{"compound": "bare Ru(0001) surface", "system": "reaction [C2H5O]* + Hf(OtBu)4 → OtBu* + [C2H5O]Hf(OtBu)3 (Hf(OtBu)4 = tetrakis(tert-butoxo)hafnium) at a full inhibitor layer of ethanol (bound by EtOH → C2H5O* + ½ H2; 5.7 per nm²), less one molecule per cell,, cell footprint 1.57 nm², gas pressure set to 10 Pa", "method": "transition-state theory on rev-vdW-DF2//r²SCAN+rVV10", "remark": "not checked against measurements; an unconfirmed saddle; with estimated vibrations", "log10(k/s⁻¹) from the adsorbed state at 250 °C": -8.5}
{"compound": "the gas-phase dissociation ZnH(OMe)⁻ → ZnH + OCH3⁻", "method": "ωB97M-V//ωB97X-D3(BJ)", "remark": "not checked against measurements; the ion is at best metastable", "dissociation energy D_0 [eV]": 2.08}
{"compound": "SiF₃N(CH₃)₂* dissociation into SiF₂N(CH₃)₂* and F* on the Si-terminated C49-TiSi₂(021) surface (a < c < b)", "method": "rev-vdW-DF2", "remark": "this method missed its lab check; DFT didn't follow the whole path", "transition-state energy relative to the adsorbed reactant [eV]": 0.55, "transition-state energy referenced to the vapour-phase reactant [eV]": 0.02}
{"compound": "α-cristobalite SiO2(101) with 4.9 single silanols per nm²", "system": "reacted F2 (split into F (on Si) and FHO (with OH from the slab, with no bond to the surface)), coverage 0.61 per nm²", "method": "r²SCAN on r²SCAN+rVV10 geometries", "remark": "other products may be lower", "E_vac(with adsorbate) − E_vac(without adsorbate) [eV]": 0.28}
{"compound": "Ru-Al compound RuAl", "space_group": "Pm-3m", "system": "shear plane (123), shear direction [-1-11], remaining stresses zero", "method": "r²SCAN", "remark": "past the first instability in r2SCAN", "lowest Christoffel eigenvalue ρv² over all propagation directions at 21% shear strain [GPa]": 41.2, "lowest Christoffel eigenvalue ρv² over all propagation directions at 24.5% shear strain [GPa]": -7.0}
{"compound": "amorphous phase of In-Ga-Zn-O with 2:2:1 cation stoichiometry", "system": "O atom (bonded to 2 In and 1 Zn; 3.54 Å from the defect) at interstitial H (charge -1; as a hydroxyl; nearest metals Ga at 2.4 Å, Zn at 2.4 Å, Ga at 2.6 Å, In at 2.8 Å and Zn at 2.9 Å)", "method": "LAK on r²SCAN geometries", "remark": "such values missed their lab check; a learned potential made the glass; it may ionize in a larger cell; metals trap two of the electrons, and in HSE06 such forms are almost never as stable as charge +1", "oxygen-17 quadrupolar coupling C_Q [MHz]": 4.10}
{"compound": "amorphous InGaZnO4", "system": "reaction Zn-O + H2O → Zn-OH + H-O of one molecule with one Zn-O bond, at one 1.99 Å bond picked for a low product, with the attacked Zn bonded to 4 O, and the leaving O to 1 Ga, 1 Zn and 1 In at angles of 100° and 116° to the bond", "method": "PBE0-D3(BJ) on r²SCAN+rVV10 geometries", "remark": "a learned potential made the glass", "calculated HOMO–LUMO gap at Γ of the initial molecule-free cell [eV]": 3.42}
{"compound": "monoclinic O₂Zr", "system": "indium replacing zirconium, -1 charge state, 1 × 10²⁰ defects per cm³, at 300 K within the relaxation time approximation, excluding scattering by free carriers", "method": "PBEsol (partly with r²SCAN force constants) + T-matrix and Boltzmann transport", "remark": "the same calculation in r2SCAN missed its lab check on dopants that give free carriers; the defect's scattering is probably a little low; the host's anharmonic force constants fit less well than usual", "ν at 50% cumulative κ_L [THz]": 2.8, "MFP at the 50% point of the phonon thermal conductivity accumulation function [nm]": 27}
{"compound": "pristine W(110)", "system": "surface W atom (bonded to 10 W, and to Cl of the adsorbate; level with the adsorbate-free surface's top heavy atom; one of 5 alike) beside the adsorbed product of the step MoO2Cl* → MoO2* + Cl* (earlier: MoO2Cl2 dissociates at its bond to Cl), surface coverage 0.88 nm⁻²", "method": "RPBE ΔSCF on r²SCAN+rVV10 geometries", "remark": "its lab check passed, but had no case like this; the product may have lower forms", "Fermi-referenced W 4f7/2 XPS binding energy calibrated to a single measured peak [eV]": 31.16, "W 4f7/2 binding energy shift relative to the substrate peak [eV]": -0.24}
{"compound": "Si", "space_group": "Fd-3m", "system": "interstitial H at the perfect screw dislocation, Burgers vector 1/2⟨110⟩, line along ⟨110⟩, core structure: glide set, reconstructed with a double period, one defect per 15.4 Å of line", "method": "r²SCAN", "nearest-neighbour distance of H in the bulk, charge state +1 [angstrom]": 1.59, "Löwdin partial charge of H in the bulk for the +1 charge state [e]": -0.11}
{"compound": "interstitial Cl in amorphous In-Ga-Zn-O with an In:Ga:Zn atomic ratio of 5:1:3", "system": "at a site where it rests at charge -1 as a chloride ion, with Cl bonded to Zn at 2.54 Å, Zn at 2.54 Å, Zn at 2.62 Å, In at 2.93 Å, Fermi level at the conduction band minimum, against ½Cl2", "method": "HISS", "remark": "a learned potential made the glass; not checked against measurements; one site in one model", "charged-state formation energy (q = -1) [eV]": -1.39}
{"compound": "Si_Hf substitutional defect in an Pt(111)/amorphous HfO₂/Pt(111) metal-insulator-metal stack", "system": "in a-HfO₂, 3.2 Å from the outermost atomic plane of the electrode at interface 1, coordinated by 6 O, 9.9×10¹³ cm⁻²", "method": "HSE06", "remark": "one site in one model; run without spin; a hybrid's energy for a metal is a doubtful reference; not checked against measurements", "formation energy ΔE_form at μ_e = electrode Fermi energy (reference phases: Si and HCP Hf) [eV]": 2.68}